Simulation summary

monoclinic intermetallic NiPd2Bi4 in C2/m
functional: DFT (r2SCAN)
Im ε_inter at ħω = 3 eV: 11
Im ε_inter at ħω = 5 eV: 4.5

hexagonal intermetallic Zr4Ta3 in P6/mmm
functional: DFT (r2SCAN)
Im ε_inter at ħω = 0.5 eV: 111
Im ε_inter at ħω = 0.75 eV: 76
Im ε_inter at ħω = 1 eV: 58
Im ε_inter at ħω = 1.25 eV: 35
Im ε_inter at ħω = 1.5 eV: 30
Im ε_inter at ħω = 2 eV: 27